{"compound": "PdCu3Br8", "space_group": "C2/m", "method": "r²SCAN+rVV10 shifted to the HSE06 gap", "computed absorption onset relative to the band gap [eV]": 0.26, "direct absorption edge (α = 10 μm⁻¹) [eV]": 2.39, "linear absorption coefficient (direct transitions, 589 nm) [per μm]": 0.80, "ideal solar cell efficiency η (thickness L = 0.5 μm, direct absorption) [%]": 18.1}
{"compound": "Cu3Ti4Sc2N3", "space_group": "C2/c", "method": "DFT (r2SCAN)", "3d orbital population per Sc atom (occupied states)": 1.7, "occupied Sc 3d band center relative to the Fermi level [eV]": -2.27, "3d orbital population per Ti atom (occupied states)": 2.7, "occupied Ti 3d band center relative to the Fermi level [eV]": -2.46, "3d orbital population per Cu atom (occupied states)": 9.7, "occupied Cu 3d band center relative to the Fermi level [eV]": -3.16}